crystal	symmetry	theory	E_above_hull [meV atom⁻¹]	density ρ [g/cm³]
Na2NpVO6	C2/m	r²SCAN+U	123	5.93